Calculated properties

- rubidium tin zinc telluride Rb₂SnZn₂Te₄ (space group C2/m, No. 12): HSEsol volume per atom 33 Å3/atom
- strontium silver sulfide SrAg₂S₂ (space group P-3m1, No. 164): r2SCAN effective mass of electrons 0.20 m₀
- MgHfO3 (space group R-3): WC calculated energy band gap 4.9 eV
- ordered Cu₃Al₀.₅Ga₀.₅ (space group P-6m2, No. 187): PBEsol ΔH_f -0.2 eV atom⁻¹
- ordered CeMnSi₀.₂₅Ge₀.₇₅ (space group I4mm, No. 107), P = 5 GPa: r2SCAN (remark: without LO-TO splitting) maximum zone-center phonon frequency (no LO-TO splitting) 368 1/cm
- silver gold germanide Ag₄Au₄Ge (space group I4/mmm, No. 139): PBEsol Voigt–Reuss–Hill shear modulus 26.70 GPa, Young's modulus (Voigt–Reuss–Hill average) 75.15 GPa, c11 185.8 GPa, c12 96.22 GPa, c13 122.9 GPa, c33 163.2 GPa
- B₂C₂Mg (space group Pnnm, No. 58), P = 15 GPa: r2SCAN (remark: without LO-TO splitting) maximum zone-center phonon frequency (no LO-TO splitting) 1225 1/cm
- yttrium scandium indium nitride YSc₃In₂N₆ (space group P3m1, No. 156): GW (G0W0@HSE06) calculated minimum direct energy gap 2.172 eV
- ClNa₂O₆Sc (space group R-3, No. 148): rVV10 B_0 122 GPa
- ordered Hf₀.₅Zr₀.₅RuSn (space group P-4m2, No. 115): SCAN+rVV10 DOS within ~0.2 eV of E_F 1.409 states/eV per atom
- barium hafnium oxide Ba₄Hf₃O₁₀ (space group I4/mmm, No. 139), P = 2 GPa: r2SCAN static dielectric constant 30
- CaClNSr (space group R-3m, No. 166): WC calculated minimum direct energy gap 2.088 eV
- B4 magnesium selenide, ε_biax = +2.4% in the (10-10) plane, all other strains zero: HSE06 calculated energy band gap 3.4 eV [experiment: unstrained MgSe (zincblende, F-43m): band gap = 4.0 eV]
- PSc₄Se₃ (space group Pm-3m, No. 221), -2% biaxial strain parallel to (111): r2SCAN lattice parameter along the a axis 5.381 Å, mass per unit volume 4.776 g/cc, average nearest-neighbour interatomic distance 2.691 Å, minimum first-shell distance around Se 2.691 Å, distance from selenium to the furthest atom in its first coordination sphere 2.691 Å, lattice strain Δd/d_0 of the (111) planes 1.882 %
- iron gallium silicide Fe₃GaSi₂ (space group P6/mmm, No. 191), -1.6% biaxial strain parallel to (0001): AM05 net magnetization 0.0 μB/atom
- LiSrP (space group P-6m2), +2.4% biaxial strain in the (11-20) plane, other dimensions held: r2SCAN lowest zone-center optical phonon frequency (negative if imaginary) 109.6 1/cm
- intermetallic CrMoNi₈ (space group P4/m, No. 83): AM05 ΔH_f -0.1 eV atom⁻¹
- A15 AuNb₃: PBEsol B_0 202 GPa
- ordered Mg₀.₅Hg₀.₅S₀.₇₅Te₀.₂₅ (space group Cmmm, No. 65): HSE06 lowest zone-center optical phonon frequency (negative if imaginary) -76.47 1/cm
- cubic cesium lead fluoride: PBEsol largest normal-mode wavenumber at the simulation cell's Brillouin-zone center 422.4 1/cm
- intermetallic Ta₄W₄CuRu (space group Cmmm, No. 65): r2SCAN+D3(BJ)-ATM volume per atom 16 Å3/atom
- magnesium aluminum zirconium oxide MgAl₂ZrO₆ (space group P-3m1, No. 164): r2SCAN volume per atom 11 Å3/atom
- Ir2SbAsSe2 (space group P21), -2.25% uniaxial strain along [001]: PBEsol static dielectric constant 23
- rhombohedral barium titanate, -1.6% biaxial strain parallel to (11-20): TPSS calculated minimum direct energy gap 1.937 eV [experiment: unstrained BaTiO3 (P4mm): smallest direct gap = 3.05 eV (298 K, optical absorption)]